First-principles data

Task: estimate the hybrid DFT (HSE06) result for the point defect Be_Ga in ZnInGaO₄ (indium gallium zinc oxide) in R3m, no. 160 (remark: the carriers may be the host's own; a charge may not be stable; the host's gap may be too narrow; not checked against measurements).
Answer: transition level above valence band (+1/0) 0.79 eV and transition level below conduction band (+1/0) 2.25 eV

Task: estimate the r²SCAN+rVV10 result for the reaction O-H* + Ge2H6 → O-GeH3* + GeH4 on methyl-functionalized amorphous SiO₂ (model of SiOCH) with 2.8 Si-CH₃/nm² and 1.4 OH/nm² (1.45 nm² supercell) (remark: one patch of a glass that a learned potential made; the slab may have a lower form).
Answer: length of the new Ge-O bond in the product 1.78 Å